Calculations on orthorhombic KAgO2 in Cmcm, no. 63 with hybrid DFT (HSE06) yield a computed energy separation between the highest filled and lowest empty states of 2.656 eV.

Calculations on SiGe in Pmma (under +3% of biaxial strain in the (010) plane ({110} on the underlying cubic axes)) with DFT (PBEsol) yield a computed energy separation between the highest filled and lowest empty states of 0.000 eV.

Calculations on monoclinic AlSi5Ge6 in Cm, no. 8 (middle dopant pair) with GFN1-xTB (tight binding) yield a computed energy separation between the highest filled and lowest empty states of 0.000 eV.

Calculations on a neutral vacancy on the Si sublattice (VSi) (site 2 of 2) in tetragonal SnSi3Ge4 in P-4m2, no. 115 (32 atoms per supercell) with DFT (PBE) yield a computed energy separation between the highest filled and lowest empty states of 0.000 eV.

Calculations on neutral antisite In on the P sublattice (InP) (next to 2 Al, 1 Ga and 1 In) in monoclinic InGaAlP3 in Cm, no. 8 (+1.6% biaxial epitaxial strain on (100) (ordered-phase indexing), 36-atom simulation cell) with hybrid DFT (HSE06) yield a computed energy separation between the highest filled and lowest empty states of 0.000 eV and a maximum spin magnetic moment on a single atom of 0.353 μ_B.

With DFT (r2SCAN), we obtain for Cu2ZnSnS4 in I-4 a computed energy separation between the highest filled and lowest empty states of 0.483 eV.

Calculations on neutral antisite Sb on the Te sublattice (SbTe) (next to 3 Sb) in triclinic BiSb3Se3Te3 in P1, no. 1 (30 atoms per supercell) with DFT (PBE) yield a computed energy separation between the highest filled and lowest empty states of 0.000 eV.

Calculations on a neutral Li interstitial defect (Li_{i}) in rhombohedral Pb2SSe in R-3m, no. 166 (28 atoms per supercell) with PBE+rVV10L yield a computed energy separation between the highest filled and lowest empty states of 0.000 eV.

Calculations on triclinic Si6BiGe5 in P1, no. 1 (middle dopant pair) with DFT (PBE) yield a computed energy separation between the highest filled and lowest empty states of 0.000 eV and a computed widest DOS gap near the Fermi level EF of 0.225 eV.

With PBE+D3(BJ), we obtain for In replacing Cd (InCd) in orthorhombic CdZnO2 in Pmm2, no. 25 (+1% biaxial strain in the (100) plane (indexed on the ordered cell), 25% In doping) a computed energy separation between the highest filled and lowest empty states of 0.000 eV.

Calculations on P replacing Se (PSe) (site 1 of 5) in trigonal SnSSe in P3m1, no. 156 (20% P-doped) with r²SCAN+D3(BJ) yield a computed energy separation between the highest filled and lowest empty states of 0.000 eV.

Calculations on a neutral vacancy on the As sublattice (VAs) (site 4 of 5) in monoclinic Ga2In3As5 in Cm, no. 8 (40 atoms per supercell) with HSE03 yield a computed energy separation between the highest filled and lowest empty states of 0.000 eV.

With DFT (r2SCAN), we obtain for neutral antisite P on the Al sublattice (PAl) in trigonal InAlPSb in P3m1, no. 156 (36 atoms per supercell) a computed energy separation between the highest filled and lowest empty states of 0.000 eV.

With GFN1-xTB (tight binding), we obtain for P replacing Si (PSi) (next to 1 Ge and 3 Si) in orthorhombic GeSi3 in Fmm2, no. 42 (8.33% P-doped) a computed energy separation between the highest filled and lowest empty states of 0.000 eV.

With PBE0, we obtain for triclinic Bi4V4O15Cl in P1, no. 1 a computed energy separation between the highest filled and lowest empty states of 3.305 eV and a maximum spin magnetic moment on a single atom of 0.708 μ_B.

Calculations on Cu2HgSnS4 in I-42m with PBE+D3(BJ) yield a computed energy separation between the highest filled and lowest empty states of 0.023 eV.

Calculations on Ge substituting for Ga (site 3 of 4) in Ga4Al3Sb7 in Cm (1 in 12) with DFT-LDA yield a computed energy separation between the highest filled and lowest empty states of 0.000 eV.

Calculations on cubic CsRbSnBr6 in F-43m, no. 216 with HSE06@PBE yield a computed energy separation between the highest filled and lowest empty states of 2.296 eV.

Calculations on As replacing Ge (AsGe) (site 4 of 9) in rhombohedral Ge9Si in R3m, no. 160 (on 1 of 36 sublattice sites) with DFT (PBEsol) yield a computed energy separation between the highest filled and lowest empty states of 0.000 eV.

Calculations on Zn replacing Ga (ZnGa) (site 3 of 3) in trigonal InGaN2 in P3m1, no. 156 (on 1 of 9 sublattice sites) with DFT (PBE) yield a computed energy separation between the highest filled and lowest empty states of 0.000 eV.

Calculations on O replacing N (ON) (site 4 of 4) in rhombohedral YSc7N8 in R-3m, no. 166 (4.17% O-doped) with DFT-LDA yield a computed energy separation between the highest filled and lowest empty states of 0.000 eV.

With hybrid DFT (HSE06), we obtain for Sb substituting for Sn (site 2 of 2) in PbSn4Te5 in I4/mmm (12.5% Sb) a computed energy separation between the highest filled and lowest empty states of 0.000 eV.

With DFT (PBE), we obtain for a neutral vacancy on the Si sublattice (VSi) in zinc-blende SiSn (32 atoms per supercell) (remark: doubtful: the moment doesn't fit the electron count, so bands are partly filled on this k-mesh) a computed energy separation between the highest filled and lowest empty states of 0.000 eV.

With DFT (PBE), we obtain for a neutral vacancy on the As sublattice (VAs) (5-fold site) in monoclinic TaAs2 in C2/m, no. 12 (36-atom supercell at -0.8% (010) epitaxial strain) a computed energy separation between the highest filled and lowest empty states of 0.000 eV.